Ti3VN in Pm-3m, #221; r2SCAN; interband imaginary permittivity ε″ at 0.5 eV 23; interband imaginary permittivity ε″ at 0.75 eV 49; interband imaginary permittivity ε″ at 1 eV 43; interband imaginary permittivity ε″ at 1.25 eV 30; interband imaginary permittivity ε″ at 1.5 eV 27; interband imaginary permittivity ε″ at 2 eV 19
YTeS in Immm; r2SCAN+rVV10; 450 nm reflectance 25 %; 550 nm reflectance 39 %; 633 nm reflectance 43 %; 650 nm reflectance 43 %
Co2Ti3V(PO4)6 in P1, #1; r2SCAN+U; mean Bader effective charge Q_B of Co 1.45 e; mean Bader effective charge Q_B of Ti 2.41 e; mean Bader effective charge Q_B of V 2.08 e; mean Bader effective charge Q_B of P 3.91 e; mean Bader effective charge Q_B of O -1.49 e
Li3SmTb2S6 in C2/m, #12; r2SCAN; E_form -2.10 eV atom⁻¹